ordered Sn0.5Si0.5O2 (space group C222_1); PBEsol (remark: doubtful); mh* (harmonic average over directions) 3.866 m_0
MnHfSb2 (space group P-3m1), (10-10) surface, 10.3 Å film; HSE12; electronic DOS in a window of about ±0.2 eV centered on the Fermi energy 0.291 states/eV per atom; spin polarization near the Fermi level -1.80 %; maximum atom-resolved spin moment 4.353 μB
Zr-Ir-Pd-Al compound Zr3Ir2PdAl3 (space group P-62m), (10-10)-oriented surface, d_slab = 18.5 Å; BEEF-vdW (remark: doubtful: it includes the strain energy of another functional's geometry); surface energy σ 2.2 J/m2
Sr2Pb4O4BrCl3 (space group P1); rev-vdW-DF2; E_mix (ref. SrPb2O2Cl2 and SrPb2O2Br2, both C2/m) 1.048 meV atom⁻¹
Au-Ag-In-Sn compound Au2Ag4In3Sn (space group Amm2); r2SCAN (remark: doubtful: the cell and its end members may not have kept one structure); E_mix (ref. AuAg2In2 and AuAg2Sn2, both I4mm) 8.324 meV atom⁻¹
AcHO2 (100) surface (space group P2_1/m), d_slab = 13.0 Å; r2SCAN+D3(BJ)-ATM; EA 1.1 eV
Sc-Ti-Fe compound ScTi3Fe8 (space group R3m), Mo replacing Fe (site 1 of 4), substituted fraction x = 1/24; PBEsol (remark: doubtful); electronic DOS in a window of about ±0.4 eV centered on the Fermi energy 1.063 states/eV per atom; spin polarization near the Fermi level -10.20 %; net spin magnetisation per cell 28.92 μB; maximum atom-resolved spin moment 1.664 μB
Ba-Cd compound Ba2Cd (space group I4/mmm), (110)-oriented surface, d_slab = 14.8 Å; PBEsol+SOC; E_vac − EF 2.6 eV
GaAl4N5 (space group I-4); PBEsol; heat of formation -1.3 eV atom⁻¹
lithium yttrium bismuth telluride (Li2YBiTe4) (space group P2/m), neutral Te interstitial, 32-atom simulation cell; TPSSh; calculated widest band gap in the vicinity of the Fermi level 1.340 eV; calculated occupied-unoccupied gap 1.340 eV
Li9Sb2As (space group Immm); r2SCAN; mh* (harmonic average over directions) 0.321 m_0; maximum zone-centre vibrational frequency of the computational cell 433.4 1/cm; E_mix (ref. Li3Sb and Li3As, both Fm-3m) 5.297 meV atom⁻¹
gallium vanadium oxide (GaVO4) (space group Cmcm), (110)-oriented surface, d_slab = 13.8 Å; SOGGA (remark: doubtful: it includes the strain energy of another functional's geometry); surface energy σ 2.1 J/m2